Within VASP (PBE, initial state), the O-bridged dimer NC-Si-O-Si-H (ε = +0.5%) is found to have a nitrogen 1s binding-energy shift ΔEB of -0.49 eV and a Si 2p binding energy shift of the left atom of 0.77 eV.